DFT results

Within HSE06 + SOC, valence-band holes in BaSnSi₂O₆ [Cmcm, no. 63] (remark: The holes are so heavy that they may hop rather than move in bands, which the calculation assumes) is found to have a Seebeck coefficient at 300 K (doping 1e+18 per cm³) of 733 μV/K, a Seebeck coefficient at 300 K (doping 1e+19 per cm³) of 535 μV/K, a Seebeck coefficient at 300 K (doping 1e+20 per cm³) of 337 μV/K and a Seebeck coefficient at 300 K (doping 1e+21 per cm³) of 142 μV/K.
Valence-band holes in PZT 75/25 [Cm, no. 8] was studied in r2SCAN + SOC, where its Seebeck coefficient at 300 K (doping 1e+18 per cm³) equals 570 μV/K, its Seebeck coefficient at 300 K (doping 1e+19 per cm³) equals 372 μV/K, its Seebeck coefficient at 300 K (doping 1e+20 per cm³) equals 186 μV/K and its Seebeck coefficient at 300 K (doping 1e+21 per cm³) equals 65 μV/K.
Within HSE06 + SOC, valence-band holes in silicon carbide [P3m1, no. 156] is found to have a Seebeck coefficient at 300 K (doping 1e+18 per cm³) of 591 μV/K, a Seebeck coefficient at 300 K (doping 1e+19 per cm³) of 394 μV/K, a Seebeck coefficient at 300 K (doping 1e+20 per cm³) of 205 μV/K and a Seebeck coefficient at 300 K (doping 1e+21 per cm³) of 63 μV/K.
Valence-band holes in indium gallium zinc oxide [Cmcm, no. 63] was studied in r2SCAN + SOC, where its Seebeck coefficient at 300 K (doping 1e+18 per cm³) equals 684 μV/K, its Seebeck coefficient at 300 K (doping 1e+19 per cm³) equals 486 μV/K, its Seebeck coefficient at 300 K (doping 1e+20 per cm³) equals 293 μV/K and its Seebeck coefficient at 300 K (doping 1e+21 per cm³) equals 126 μV/K.
Electron transport in Ba₂ZnAs₂ [Ibam, no. 72] was studied in HSE06 + SOC, where its Seebeck coefficient at 300 K (doping 1e+18 per cm³) equals -424 μV/K, its Seebeck coefficient at 300 K (doping 1e+19 per cm³) equals -232 μV/K, its Seebeck coefficient at 300 K (doping 1e+20 per cm³) equals -93 μV/K and its Seebeck coefficient at 300 K (doping 1e+21 per cm³) equals -52 μV/K.
Within HSE06 + SOC, electron transport in magnesium metavanadate [C2/c, no. 15] (remark: The electrons are so heavy that they may hop rather than move in bands, which the calculation assumes) is found to have a Seebeck coefficient at 300 K (doping 1e+18 per cm³) of -765 μV/K, a Seebeck coefficient at 300 K (doping 1e+19 per cm³) of -567 μV/K, a Seebeck coefficient at 300 K (doping 1e+20 per cm³) of -369 μV/K and a Seebeck coefficient at 300 K (doping 1e+21 per cm³) of -177 μV/K.
Within r2SCAN + SOC, electrons in ThAu2Si2 [I4/mmm] (remark: The undoped crystal's own electrons and holes change the coefficient by 10 μV/K or more up to 10²¹ per cm³ at 300 K, up to 10²¹ at 600 K and up to 10²¹ at 900 K, and the second set's often at heavier doping and lower temperature too. Those values, of which some even have their sign reversed, hang on the overlap, and on giving electrons and holes the same relaxation time. r2SCAN can close a real gap) is found to have a Seebeck coefficient at 300 K (doping 1e+18 per cm³) of 4 μV/K, a Seebeck coefficient at 300 K (doping 1e+19 per cm³) of 4 μV/K, a Seebeck coefficient at 300 K (doping 1e+20 per cm³) of 4 μV/K and a Seebeck coefficient at 300 K (doping 1e+21 per cm³) of 5 μV/K.
Within HSE06 + SOC, valence-band holes in pyrite-type osmium disulfide is found to have a Seebeck coefficient at 300 K (doping 1e+18 per cm³) of 677 μV/K, a Seebeck coefficient at 300 K (doping 1e+19 per cm³) of 479 μV/K, a Seebeck coefficient at 300 K (doping 1e+20 per cm³) of 284 μV/K and a Seebeck coefficient at 300 K (doping 1e+21 per cm³) of 118 μV/K.
Valence-band holes in Mg₄B₆O₁₂S [I4̄3m, no. 217] was studied in r2SCAN + SOC, where its Seebeck coefficient at 300 K (doping 1e+18 per cm³) equals 710 μV/K, its Seebeck coefficient at 300 K (doping 1e+19 per cm³) equals 512 μV/K, its Seebeck coefficient at 300 K (doping 1e+20 per cm³) equals 317 μV/K and its Seebeck coefficient at 300 K (doping 1e+21 per cm³) equals 142 μV/K.
Valence-band holes in PtSnSe₄ [P2/m, no. 10] was studied in HSE06 + SOC, where its Seebeck coefficient at 300 K (doping 1e+18 per cm³) equals 430 μV/K, its Seebeck coefficient at 300 K (doping 1e+19 per cm³) equals 237 μV/K, its Seebeck coefficient at 300 K (doping 1e+20 per cm³) equals 83 μV/K and its Seebeck coefficient at 300 K (doping 1e+21 per cm³) equals 21 μV/K.
Valence-band holes in ZnGeAsP [Cc, no. 9] was studied in HSE06 + SOC, where its Seebeck coefficient at 300 K (doping 1e+18 per cm³) equals 407 μV/K, its Seebeck coefficient at 300 K (doping 1e+19 per cm³) equals 235 μV/K, its Seebeck coefficient at 300 K (doping 1e+20 per cm³) equals 111 μV/K and its Seebeck coefficient at 300 K (doping 1e+21 per cm³) equals 41 μV/K.
Valence-band holes in Ba₂Lu₂O₅ [Ima2, no. 46] was studied in r2SCAN + SOC, where its Seebeck coefficient at 300 K (doping 1e+18 per cm³) equals 576 μV/K, its Seebeck coefficient at 300 K (doping 1e+19 per cm³) equals 378 μV/K, its Seebeck coefficient at 300 K (doping 1e+20 per cm³) equals 185 μV/K and its Seebeck coefficient at 300 K (doping 1e+21 per cm³) equals 72 μV/K.